Computed values

Q: What does r²SCAN give for CaNi2Sn2 (I4/mmm, no. 139)?
A: The states at Fermi level with spin-orbit coupling is 0.60 per eV per atom.